{"formula": "amorphous In-Ga-Zn-O (In:Ga:Zn = 2:2:1)", "case": "O atom (bonded to 4 In at 2.13 to 2.34 Å), defect-free, quenched sample 7", "xc": "r2SCAN", "remark": "such values missed their lab check; a learned potential made the glass", "¹⁷O QCC (C_Q) [MHz]": -2.68, "asymmetry parameter of the nuclear quadrupole interaction": 0.50}
{"formula": "low-density amorphous InGaZnO4 (4.75 g/cm³)", "case": "O atom (bonded to 2 In and 1 Ga at 1.84 to 2.10 Å), defect-free, quenched sample 3", "xc": "HSE06 on r²SCAN geometries", "remark": "such values missed their lab check; a learned potential made the glass", "¹⁷O QCC (C_Q) [MHz]": 4.76}
{"formula": "amorphous In-Ga-Zn-O (In:Ga:Zn = 1:3:6)", "case": "O atom (bonded to 1 Ga and 2 Zn; 3.12 Å from the defect) at interstitial H (charge -1; as H on metal; nearest metals Ga at 1.6 Å, Zn at 1.9 Å, Zn at 2.6 Å, Ga at 2.7 Å and Ga at 3.1 Å)", "xc": "LAK on r²SCAN geometries", "remark": "such values missed their lab check; a learned potential made the glass; usually not the lowest form at this charge", "¹⁷O QCC (C_Q) [MHz]": 4.82}
{"formula": "am-Ga2O3", "case": "O atom (bonded to 3 Ga; 2.61 Å from the defect) at an O vacancy holding one H (charge -1; as H on metal; the missing O was bonded to 3 Ga; nearest metals Ga at 1.3 Å, Ga at 1.6 Å, Ga at 2.6 Å, Ga at 3.5 Å and Ga at 3.5 Å)", "xc": "r2SCAN", "remark": "such values missed their lab check; a learned potential made the glass; metals trap two of the electrons, and in HSE06 such forms are almost never as stable as charge +1", "¹⁷O QCC (C_Q) [MHz]": 6.40, "asymmetry parameter of the nuclear quadrupole interaction": 0.39}
{"formula": "amorphous In-Ga-Zn oxide (In:Ga:Zn = 2:1:2)", "case": "O atom (bonded to 1 In, 1 Ga and 2 Zn; 3.57 Å from the defect) at interstitial H (charge +1; as a hydroxyl; nearest metals Ga at 2.4 Å, In at 2.4 Å, In at 2.7 Å, Zn at 2.8 Å and Zn at 3.0 Å)", "xc": "LAK on r²SCAN geometries", "remark": "such values missed their lab check; a learned potential made the glass", "¹⁷O QCC (C_Q) [MHz]": -1.46}
{"formula": "amorphous In-Ga-Zn-O (In:Ga:Zn = 4:1:1)", "case": "O atom (bonded to 3 In and 1 Ga; 3.47 Å from the defect) at an O vacancy (charge +2; the missing O was bonded to 3 In and 1 Ga; nearest metals Ga at 2.1 Å, In at 2.5 Å, In at 2.5 Å, In at 2.6 Å and Zn at 2.8 Å)", "xc": "LAK on r²SCAN geometries", "remark": "such values missed their lab check; a learned potential made the glass; the sign means little, as η is near 1", "¹⁷O QCC (C_Q) [MHz]": -1.82}
{"formula": "amorphous In-Ga-Zn oxide (In:Ga:Zn = 4:2:3)", "case": "O atom (bonded to 3 In; 3.09 Å from the defect) at interstitial H (charge -1; as H on metal; nearest metals Zn at 1.6 Å, In at 1.9 Å, In at 2.4 Å, In at 3.1 Å and In at 3.2 Å)", "xc": "LAK on r²SCAN geometries", "remark": "such values missed their lab check; a learned potential made the glass; usually not the lowest form at this charge; includes a lasting rearrangement of the glass", "¹⁷O QCC (C_Q) [MHz]": 3.34}
{"formula": "amorphous In-Ga-Zn-O (In:Ga:Zn = 3:1:2)", "case": "O atom (bonded to 1 In and 3 Zn at 1.99 to 2.11 Å), defect-free, quenched sample 4", "xc": "r²SCAN with semicore states", "remark": "such values missed their lab check; a learned potential made the glass", "¹⁷O QCC (C_Q) [MHz]": -2.61}
{"formula": "amorphous In-Ga-Zn-O (In:Ga:Zn = 2:1:3)", "case": "O atom (bonded to 1 In and 3 Zn at 1.91 to 2.34 Å), defect-free, quenched sample 1", "xc": "r²SCAN with semicore states", "remark": "such values missed their lab check; a learned potential made the glass", "¹⁷O QCC (C_Q) [MHz]": -2.40}
{"formula": "amorphous In-Ga-Zn-O (In:Ga:Zn = 1:3:2)", "case": "O atom (bonded to 2 Ga and 1 Zn at 1.87 to 1.94 Å), defect-free, quenched sample 2", "xc": "r²SCAN with semicore states", "remark": "such values missed their lab check; a learned potential made the glass", "¹⁷O QCC (C_Q) [MHz]": 5.37}
{"formula": "amorphous In-Ga-Zn oxide (In:Ga:Zn = 3:1:1)", "case": "O atom (bonded to 2 In and 1 Ga; to 2 In, 1 Ga and 1 Zn without the defect; 3.53 Å from the defect) at interstitial H (charge -1; as H on metal; nearest metals In at 1.8 Å, In at 2.2 Å, Ga at 2.9 Å, In at 3.0 Å and Zn at 3.7 Å)", "xc": "LAK on r²SCAN geometries", "remark": "such values missed their lab check; a learned potential made the glass; usually not the lowest form at this charge; includes a lasting rearrangement of the glass", "¹⁷O QCC (C_Q) [MHz]": 3.98}
{"formula": "amorphous In-Ga-O with In:Ga = 2:1", "case": "O atom (bonded to 3 In; 3.63 Å from the defect) at interstitial H (charge +1; as a hydroxyl; nearest metals Ga at 2.5 Å, Ga at 2.6 Å, In at 2.7 Å, In at 2.8 Å and In at 2.9 Å)", "xc": "LAK on r²SCAN geometries", "remark": "such values missed their lab check; a learned potential made the glass", "¹⁷O QCC (C_Q) [MHz]": 3.99}
{"formula": "am-In2O3", "case": "O atom (bonded to 3 In at 2.08 to 2.22 Å), defect-free, quenched sample 4", "xc": "r²SCAN with semicore states", "remark": "such values missed their lab check; a learned potential made the glass", "¹⁷O QCC (C_Q) [MHz]": 4.19}
{"formula": "amorphous In-Zn-O with In:Zn = 1:2", "case": "O atom (bonded to 1 In and 3 Zn; to 2 In and 2 Zn without the defect; 3.37 Å from the defect) at an O vacancy holding one H (charge -1; as H on metal; the missing O was bonded to 1 In and 2 Zn; nearest metals Zn at 1.8 Å, Zn at 2.0 Å, In at 2.2 Å, In at 3.2 Å and Zn at 3.3 Å)", "xc": "LAK on r²SCAN geometries", "remark": "such values missed their lab check; a learned potential made the glass; it may ionize in a larger cell; metals trap two of the electrons, and in HSE06 such forms are almost never as stable as charge +1", "¹⁷O QCC (C_Q) [MHz]": -1.98}
{"formula": "amorphous In-Ga-O with In:Ga = 3:1", "case": "O atom (bonded to 3 In and 1 Ga; to 2 In and 1 Ga without the defect; 2.82 Å from the defect) at interstitial H (charge +1; as a hydroxyl; nearest metals In at 2.5 Å, In at 2.7 Å, In at 2.7 Å, Ga at 2.8 Å and Ga at 2.9 Å)", "xc": "r2SCAN", "remark": "such values missed their lab check; a learned potential made the glass; includes a lasting rearrangement of the glass", "¹⁷O QCC (C_Q) [MHz]": 2.78, "asymmetry parameter of the nuclear quadrupole interaction": 0.44}
{"formula": "amorphous In-Ga-Zn-O (In:Ga:Zn = 1:1:2)", "case": "O atom (bonded to 2 In and 2 Zn; 3.34 Å from the defect) at interstitial H (charge +1; as a hydroxyl; nearest metals Zn at 2.6 Å, In at 2.6 Å, In at 2.8 Å, Zn at 2.8 Å and Ga at 3.0 Å)", "xc": "HSE06 on r²SCAN geometries", "remark": "such values missed their lab check; a learned potential made the glass; the sign means little, as η is near 1", "¹⁷O QCC (C_Q) [MHz]": -3.86}